Calculated properties

1. hydroxylated wz-ZnO(0001) (5.6 μ-OH nm⁻²), surface O atom (bonded to Zn, and to Si of the adsorbate; accepting an H bond from O; 0.6 Å above the adsorbate-free surface's top heavy atom) beside reacted trisilylamine (split into H8NSi3 (on O and Zn) and H (on Zn)), adsorbate coverage of 0.92 per nm²: r²SCAN ΔSCF on r²SCAN+rVV10 geometries (remark: its lab check passed, but had no case like this; the slab has an unscreened polarization field; other products may be lower) final-state contribution to the O 1s core-level shift relative to the substrate peak 0.89 eV
2. Al2O3 on 4H-SiC(0001), O atom (bonded to 4 Al at 1.81 to 2.13 Å; 2.3 Å from the defect's centre; 5.0 Å into the amorphous Al2O3 from the interface at the Si face (0001) of 4H-SiC) at an O vacancy (charge 0; 5.3 Å into the amorphous Al2O3 from the interface at the C face (000-1) of 4H-SiC) in a stack: PBEsol ΔSCF on HSE06 geometries (remark: atoms' shifts narrowly missed their lab check; one small model of the interface) final-state contribution to the O 1s core-level shift relative to the mean line inside defect-free amorphous Al2O3 -0.23 eV